DFT results

HSE06 hybrid DFT run on KAg2PSe4 [I-42m], on the lattice of KAg2PS4 finished: calculated energy band gap = 1.87 eV
PBEsol+DMFT run on CaLa2YRu [P4/mmm] finished: maximum PM-phase persistent d-shell moment = 0.009 μ_B, largest instantaneous d-shell moment m_inst = 1.444 μ_B, m*/m_band = 1.012